| Formula | Space group | Case | Method | Result |
|---|---|---|---|---|
| monoclinic C$_6$H$_4$BrNO | #14 | at 4 GPa | HSE06+D3 | longest distance from N to its first shell of neighbours 1.336 Å; change in volume -19.40 % |
| triclinic C$_4$H$_4$TlI$_3$N$_2$ | #2 | uniaxial strain ∥ [010]: +0.75% | r2SCAN+D3(BJ) | longest distance from N to its first shell of neighbours 1.333 Å |
| C16H4Cl4N4 | P-1 | - | r2SCAN+D3(BJ) | longest distance from N to its first shell of neighbours 1.383 Å |
| triclinic C$_2$H$_5$N$_{11}$O$_2$ | #2 | at 4.5 GPa | HSE06+D3 | longest distance from N to its first shell of neighbours 1.345 Å; change in volume -15.87 % |
| C10H12Cl2AgN4O2 | P-1 | at 3 GPa | r2SCAN+D3(BJ) | longest distance from N to its first shell of neighbours 1.334 Å; change in volume -12.26 % |
| orthorhombic ordered Ta$_{0.5}$Nb$_{0.5}$N | #44 | -3% isotropic strain within the (001) plane | PBEsol | longest distance from N to its first shell of neighbours 2.244 Å; strain normal to the (001) plane 1.508 % |
| triclinic Al$_5$GaN$_5$As | #1 | -1.2% isotropic strain within the (001) plane | HSE06 | longest distance from N to its first shell of neighbours 2.022 Å; strain normal to the (001) plane 0.962 % |
| monoclinic C$_{13}$H$_{10}$N$_4$S$_5$ | #5 | at 1 GPa | r2SCAN+D3(BJ) | longest distance from N to its first shell of neighbours 1.443 Å; change in volume -6.605 % |